With r2SCAN meta-GGA, we obtain for the hcp Ru(0001) / Rh2Si-terminated MnP-type RhSi(101) junction (stack given from the bottom up, 12/3 in-plane cell matching, maximum strain 2.1%, parallel close-packed rows) (remark: an idealized interface) an interlayer spacing (between the lower Ru and the upper RhSi) of 2.20 Å.
With r2SCAN meta-GGA, we obtain for the hcp Ru(0001) / Mo-terminated A15 Mo3Al(001) junction (bottom-to-top order, 15:4 surface-cell match, maximum strain 1.7%, 14° twist between close-packed rows of successive crystals) (remark: an idealized interface; the two crystals' first layers interlock; a lower structure may exist) an interlayer spacing (between the lower Ru and the upper Mo3Al) of 0.20 Å.